## orthorhombic Cs$_4$MnRbS$_4$ (I222, no. 23)
DFT-PBE results
ΔE$_f$: -0.98 eV per atom

## La3MgAlS7 (P63)
DFT-HSE06 results
net magnetic moment μ: 0.00 μB/atom

## rhombohedral BiI$_3$
r²SCAN+rVV10 results
ΔE$_f$: -0.51 eV per atom
expt.: formation enthalpy -150.6 kJ/mol, or -0.3902 eV/atom (298 K)

## tetragonal AgCsF$_6$Tl (I-4m2, no. 119)
DFT-r2SCAN results
density: 5.33 g/cm^3
cohesive energy of the solid: 3.21 eV per atom

## monoclinic I$_3$NaPd (P2/m, no. 10)
r²SCAN+rVV10 results
atomic volume: 38.5 Å^3/atom

## monoclinic FeGdLaSi$_2$ (C2/m, no. 12)
DFT-PBE results
maximum on-site magnetic moment: 7.06 μ_B
saturation magnetisation μ_0M_s: 0.81 T
magnitude of the spin polarisation P at the Fermi energy: 42 %
FM stabilisation energy against the most favourable competing order: 10 meV per magnetic atom

## Rb2FeAuCl6 (I4/mmm)
r²SCAN+rVV10 results
density: 4.05 g/cm^3
energy above the convex hull of competing phases: 62 meV atom⁻¹
cohesive energy of the solid: 3.28 eV per atom

## monoclinic CoIn$_7$Ni$_8$ (Cm, no. 8)
DFT-r2SCAN results
remark: the magnetic order is undecided
maximum on-site magnetic moment: 1.72 μ_B
saturation magnetisation μ_0M_s: 0.09 T
magnitude of the spin polarisation P at the Fermi energy: 11 %

## orthorhombic Rb$_2$S$_3$ (Cmc2$_1$, no. 36)
r²SCAN+rVV10 results
computed band gap E$_g$: 1.58 eV

## trigonal BeFO$_3$P (P31c, no. 159)
DFT-HSE06 results
computed smallest direct gap: 7.79 eV
density: 1.74 g/cm^3
energy above the convex hull of competing phases: 48 meV atom⁻¹

## rhombohedral CaNi$_2$Pt (R-3m, no. 166)
DFT-PBE results
atomic volume: 16.1 Å^3/atom

## cubic Cl$_3$PSr$_3$ (Pm-3m, no. 221), start: r²SCAN
G₀W₀@r²SCAN results
smallest direct quasiparticle gap from G0W0 on top of r2SCAN: 3.44 eV
E$_g$,dir − E$_g$ (G0W0 on r2SCAN): 0.00 eV